| compound | space group | system | method | remark | result |
|---|---|---|---|---|---|
| NiCu₂Al(112̄0) slab | P3m1 | 6.7 Å film | DFT-PBE | - | DOS near E_F (about ±0.2 eV) 0.626 states/eV per atom |
| delta-tungsten mononitride(112̄0) slab | P6̄m2 | 7.1 Å film | DFT-PBE | - | DOS near E_F (about ±0.2 eV) 0.591 states/eV per atom |
| BiCu(112̄0) slab | P6₃/mmc | 6.6 Å film | DFT-PBE | doubtful | DOS near E_F (about ±0.2 eV) 0.594 states/eV per atom |
| AlCu | R-3m | (10-10) surface, 4.8 Å film | DFT-PBEsol | - | DOS near E_F (about ±0.2 eV) 0.471 states/eV per atom |
| ScHf₅(101̄0) slab | P6̄2m | 14.3 Å film | DFT-PBEsol | - | DOS near E_F (about ±0.2 eV) 0.820 states/eV per atom |
| Zr₂Ni₂In(1 0 0) slab | P4/mbm | 3.6 Å film | DFT-PBE | - | DOS near E_F (about ±0.2 eV) 1.284 states/eV per atom |
| Hf2Si | - | (101) film, about 10 Å thick | DFT-PBE | - | DOS near E_F (about ±0.2 eV) 0.609 states/eV per atom |
| SbVSe₄(1 1 0) slab | Imma | 7.7 Å film | DFT-PBE | doubtful | DOS near E_F (about ±0.2 eV) 0.390 states/eV per atom |
| TiPtSTe₃ | Pm | - | LDA (VWN) | doubtful | DOS near E_F (about ±0.2 eV) 0.216 states/eV per atom |
| ordered Ta₀.₆Nb₀.₄C | Immm | - | DFT-PBEsol | - | DOS near E_F (about ±0.2 eV) 0.333 states/eV per atom |
| Li₂AgCd(1 0 0) slab | F4̄3m | 4.6 Å film | PBE+D3 | doubtful | DOS near E_F (about ±0.2 eV) 0.376 states/eV per atom |
| 2H-tantalum disulphide | - | 2D sheet, 1 layer | DFT (r2SCAN) | - | DOS near E_F (about ±0.2 eV) 0.721 states/eV per atom |
| MoPtS₃Se | Pm | - | optB88-vdW | - | DOS near E_F (about ±0.2 eV) 0.307 states/eV per atom; highest spin moment of any atom 0.117 μ_B |
| GeSb2Te4 | R-3m | - | DFT-PBEsol | doubtful | DOS near E_F (about ±0.2 eV) 0.322 states/eV per atom |
| tungsten monophosphide (WP) | - | thin (112̄0)-oriented layer, about 10 Å thick, with Sb for the outermost P | WC | - | DOS near E_F (about ±0.2 eV) 0.645 states/eV per atom |
| tetragonal tungsten silicide(0 0 1) slab | - | 7.9 Å film | DFT-PBEsol | - | DOS near E_F (about ±0.2 eV) 0.634 states/eV per atom |